DFT results

Al2Ni [Pnma, no. 62] by DFT-r2SCAN → theoretical electronic band gap 0.00 eV